Computed values

Formula; Space group; Case; Functional; Remark; Result
CuAl2; I4/mcm; dissolved Ca, rich limits set by the pure elements or spontaneous vacancies, ignoring other compounds; r2SCAN; "this method missed its lab check; this route is in doubt"; "equilibrium activation energy of diffusion by Al vacancies, from its most stable site (Cu-rich) 1.68 eV; equilibrium activation energy of diffusion by Al vacancies, from its most stable site (Al-rich) 1.92 eV"
RhAl; Pm-3m; dissolved Os, rich limits set by the pure elements or spontaneous vacancies, ignoring other compounds; RPBE on r²SCAN geometries; "the same calculation in r2SCAN missed its lab check; this route is in doubt"; "equilibrium activation energy of diffusion by Al vacancies, from its most stable site (Rh-rich) 3.37 eV; equilibrium activation energy of diffusion by Al vacancies, from its most stable site (Al-rich) 8.13 eV"
Al3Ti; I4/mmm, no. 139; Cd impurity, rich limits set by the pure elements or spontaneous vacancies, ignoring other compounds; PBEsol on r²SCAN geometries; "the same calculation in r2SCAN missed its lab check; this route is in doubt"; "equilibrium activation energy of diffusion by Al vacancies, from its most stable site (Ti-rich) 2.68 eV; equilibrium activation energy of diffusion by Al vacancies, from its most stable site (Al-rich) 3.22 eV"
Al2Au; Fm-3m, no. 225; Cu impurity, rich limits set by the pure elements or spontaneous vacancies, ignoring other compounds; optB86b-vdW on r²SCAN geometries; "the same calculation in r2SCAN missed its lab check; this route is in doubt"; "equilibrium activation energy of diffusion by Al vacancies, from its most stable site (Au-rich) 1.96 eV; equilibrium activation energy of diffusion by Al vacancies, from its most stable site (Al-rich) 4.03 eV"
AlSc; Pm-3m, no. 221; Ir impurity, rich limits set by the pure elements or spontaneous vacancies, ignoring other compounds; r2SCAN; "this method missed its lab check; this route is in doubt"; "equilibrium activation energy of diffusion by Al vacancies, from its most stable site (Sc-rich) 3.03 eV; equilibrium activation energy of diffusion by Al vacancies, from its most stable site (Al-rich) 4.01 eV"
Al3Nb; I4/mmm, no. 139; Hf impurity, rich limits set by the pure elements or spontaneous vacancies, ignoring other compounds; r2SCAN; "this method missed its lab check; this route is in doubt"; "equilibrium activation energy of diffusion by Al vacancies, from its most stable site (Nb-rich) 2.97 eV; equilibrium activation energy of diffusion by Al vacancies, from its most stable site (Al-rich) 6.01 eV"